formula	symmetry	case	functional	remark	result
scheelite-type yttrium orthovanadate	-	(001) slab, 8.5 Å thick layer	revPBE	-	conduction band minimum below the vacuum level 4.35 eV
trigonal AlBN2	P3m1	(11-20) slab, 7.2 Å thick layer	PET-OMat-S (machine-learned potential)	-	surface energy per unit area 1.02 J/m^2
wurtzite BP	P63mc	(11-20) surface, 4.8 Å film	LAK	doubtful: it includes the strain energy of another functional's geometry	surface energy per unit area 1.81 J/m^2
ZrTaN2	P-3m1	(10-10) surface, 5.2 Å film	optB88-vdW	doubtful: it includes the strain energy of another functional's geometry	surface energy per unit area 1.96 J/m^2
HfSnO4	Cmmm	(100) surface, 13.4 Å film	rSCAN	-	conduction band minimum below the vacuum level 5.91 eV
NiAs-type MgTe	P63/mmc	neutral O interstitial, 48-atom cell, Mg-rich	MACE-MPA-0 (machine-learned potential)	-	defect formation energy -1.65 eV
monoclinic MoHfW2S4Se4	Pm	-	GFN1-xTB (tight binding)	doubtful: it relaxed to a cell whose proportions differ from the given one's by over 8%	electronic density of states near the Fermi level (within about 0.4 eV) 0.285 states/eV per atom; isotropic shear modulus μ (Hill approximation) 26.48 GPa; Hill-averaged Young's modulus 67.87 GPa; highest phonon frequency at q = 0 for the cell used in the calculation 371.9 cm⁻¹; Poisson's ratio (Voigt–Reuss–Hill average) 0.281
WSSe	-	nanosheet	PW91	doubtful	ionisation energy 5.95 eV